Simulation summary

Task: estimate the DFT-r2SCAN result for Y3Si6N11 in P4bm (under 4.5 GPa pressure).
Answer: hole mass (harmonic mean over directions) 1.509 m_e

Q: What does DFT-r2SCAN give for Rb2FBr in P4/mbm (remark: doubtful)?
A: The hole mass (harmonic mean over directions) is 1.087 m_e.